Simulation summary

## MoTa3, (001) film, thickness ≈ 11 Å, indexed as {332} in the underlying cubic cell, W substituted for the outermost Ta
DFT-r2SCAN results
work function: 4.28 eV

## (110) WVGeSi3 surface (P4mm, tetragonal), 11.3 Å thick film
DFT-HSE06 results
work function: 4.16 eV

## WTa3Se8, neutral Ta-site vacancy (site 1 of 3) in a sheet, cell size N_atoms = 36
DFT-r2SCAN results
work function: 5.55 eV

## Ti4MoBi (C2/m), (010) surface, 3.4 Å film
r2SCAN+SOC results
work function: 3.59 eV

## CrB-type SrGe (Cmcm), (001) surface, 6.2 Å film
DFT-PBEsol results
work function: 2.95 eV

## (110) ordered FeGe0.5Si0.5 surface (P4/mmm, tetragonal), 3.9 Å thick film
DFT-r2SCAN results
remark: doubtful
work function: 4.66 eV

## Y4CuIn (P21/m), (100) surface, 10.4 Å film
DFT-r2SCAN results
work function: 3.21 eV

## (110) ZnPdRhY surface (F-43m, cubic), 9.1 Å thick film
optB86b-vdW results
work function: 3.68 eV

## (100) PdTe5 surface (P2/m, monoclinic), 10.2 Å thick film
r2SCAN+SOC results
work function: 4.82 eV

## NiCo2, (001) film, thickness ≈ 10 Å, indexed as {100} in the underlying cubic cell, Rh substituted for the outermost Co
HSEsol results
work function: 4.85 eV

## GaPtSi, (101) film, ≈10-Å-thick layer with the outermost Ga substituted by In, indices in the ordered crystal's lattice basis
DFT-r2SCAN results
work function: 4.58 eV

## (100) RhZnLaGe2 surface (I-4m2, tetragonal), 6.2 Å thick film
DFT-r2SCAN results
work function: 3.83 eV

## (110) ZrYN2 surface (P4/mmm, tetragonal), 7.0 Å thick film
DFT-HSE06 results
work function: 1.70 eV

## (11-20) Ag2AuPt surface (R-3m, rhombohedral), 7.0 Å thick film
DFT-r2SCAN results
work function: 4.52 eV

## (110) PdRu4Si5 surface (P4/mmm, tetragonal), 4.1 Å thick film
optB88-vdW results
work function: 5.11 eV

## (110) SnPd8 surface (I4/mmm, tetragonal), 17.6 Å thick film
DFT-r2SCAN results
work function: 4.89 eV